{"formula": "SnHf4C2Se (11-20)", "sg": "P-6m2, hexagonal", "case": "film thickness 5.0 Å", "xc": "r2SCAN meta-GGA", "specific surface energy [J m⁻²]": 2.13}
{"formula": "Bi2Mg4N (100)", "sg": "I4/mmm, tetragonal", "case": "film thickness 6.5 Å", "xc": "r2SCAN meta-GGA", "work function φ [eV]": 4.20}
{"formula": "SnSr2Ba2S5", "sg": "Cm, monoclinic", "xc": "HSE06 hybrid DFT", "remark": "doubtful: it includes the strain energy of another functional's geometry", "formation energy referenced to the I4/m phases of Sr4SnS5 and Ba4SnS5 [meV atom⁻¹]": 7.706}
{"formula": "ZnHf5Sb3", "sg": "P6_3/mcm, hexagonal", "case": "neutral native zinc interstitial (Zn_{i}), 36-atom supercell", "xc": "optPBE-vdW", "N(E) within ~0.4 eV of EF [states/eV per atom]": 0.471}